{"formula": "Al1 In1 P2", "sg": "P4̄m2, #115", "case": "point defect Br_P", "xc": "hybrid DFT (HSE06)", "closest bromine–aluminum distance, charge state +2 [Å]": 2.69, "displacement of Br from the lattice site in charge state +2 [Å]": 0.02, "closest bromine–aluminum distance, charge state 0 [Å]": 2.46, "displacement of Br from the lattice site in charge state 0 [Å]": 0.95}